First-principles data

[HSE06 hybrid DFT] cubic diamond (C), substitutional rhodium impurity (Rh(C)), in the q = +1 charge state (remark: from a small supercell, whose images affect the defect strongly): Rh–C distance to the 4 nearest C neighbors = 1.81 Å, Rh–C stretching force constant for the 4 nearest C neighbors = 30.9 eV/Å²
[PBE0-D3(BJ)] the gas-phase reaction InCl2(OPh) → InCl2 + OPh: interatomic distance from indium to the oxygen atom of the leaving ligand in the reactant = 1.974 Å, total Wiberg-Mayer bond order to the dissociating ligand = 0.73, relaxed force constant of the bond that breaks = 290 N/m, net Bader charge on the leaving group in the reactant = -0.61 e, vertical bond dissociation energy, electronic energy only = 242 kJ mol⁻¹
[PW6B95-D3(BJ)//ωB97X-D3(BJ)] metathesis reaction SiBr4 + SiH2Cl2 → SiBr3Cl + SiH2BrCl in the gas phase (remark: not checked against measurements): activation enthalpy at 298 K relative to the separated reactants on the singlet surface = 171.2 kJ mol⁻¹
[r2SCAN meta-GGA] underdense amorphous InGaZnO4 of density 5.24 g/cm³, O atom (bonded to 1 In, 1 Ga and 1 Zn; 3.37 Å from the defect) at an O vacancy (charge +2; the missing O was bonded to 1 In, 1 Ga and 1 Zn; nearest metals Ga at 2.1 Å, In at 2.4 Å, Zn at 2.4 Å, Zn at 2.8 Å and In at 3.2 Å) (remark: such values missed their lab check; a learned potential made the glass): ¹⁷O C_Q = 5.15 MHz, ηQ = 0.36
[HSE06 on r2SCAN+rVV10 geometries] AlN:In (8.33 cat%), layered hexagonal structure with the layers fixed flat, pinned to the wurtzite polymorph's (0001) surface mesh, biaxial in-plane strain of -3%, cation disorder from a single Al44In4N48 SQS (remark: not checked against measurements): energy referenced to the wurtzite film = 722.1 meV per formula unit
[DFT (PBEsol)] Σ5 (11 7 0)/(13 1 0)[001] asymmetric tilt grain boundary in bcc Mo (remark: the same calculation in r2SCAN missed its lab check): GB energy = 2.046 J m⁻²
[LAK on r2SCAN geometries] amorphous In-Ga-Zn-O (In:Ga:Zn = 4:1:1), O atom (bonded to 2 In and 1 Ga; to 3 In and 1 Ga without the defect; 2.10 Å from the defect) at an O vacancy (charge 0; the missing O was bonded to 2 In, 1 Ga and 1 Zn; nearest metals Ga at 1.3 Å, In at 2.0 Å, In at 2.4 Å, Zn at 2.5 Å and In at 3.5 Å) (remark: such values missed their lab check; a learned potential made the glass): ¹⁷O C_Q = 4.62 MHz
[HSE06-D3//r2SCAN+rVV10] HCHO/Si(100)-(2×1)-Cl (one Cl bonded to each dimer atom), coverage 0.85 per nm², reacted: its O on 1 Si, its C on 1 Si, inserted into a surface bond, and in the surface 1 Si-Si bond opened (remark: not checked against measurements; other products may be lower): E_ads for reactive adsorption from the gas phase (negative if exothermic) = -1.25 eV
[r2SCAN+rVV10] ZrO2 in the monoclinic P21/c phase, polar-phase (011) in-plane lattice, ε∥ = 0%, this phase in its lowest-energy epitaxial orientation (remark: not checked against measurements): shortest pseudocubic lattice parameter = 5.116 Å, second-longest pseudocubic lattice parameter = 5.271 Å, longest edge of the pseudocubic cell = 5.417 Å
[ωB97M-V/SMD//B3LYP-D4 with 12 explicit outer waters and a learned potential's vibrations] the aqueous conversion of [La(OH)(H2O)7]²⁺ (dodecahedral, singlet) to [La(OH)(H2O)6]²⁺ (pentagonal bipyramidal, singlet), balanced by liquid water (remark: not checked against measurements; unsure by about 10 kJ/mol): standard ΔG at 25 °C = 14.0 kJ mol⁻¹
[B2GP-PLYP-D3(BJ)//ωB97X-D3(BJ)] gaseous COS, name: carbonyl sulfide (remark: not checked against measurements; the ion is at best metastable): adiabatic electron affinity = -0.09 eV, vertical detachment energy (VDE) of the anion = 1.35 eV
[DD-r2SCAN] alpha-quartz SiO2 [P3221, #154], substitutional iron impurity at the silicon site (Fe(Si)), spin-polarized, total moment 3 μB at charge state +1 and 4 μB at charge state 0: (0/+) defect level above the top of the valence band = 2.25 eV, (0/+) defect level below the bottom of the conduction band = 8.33 eV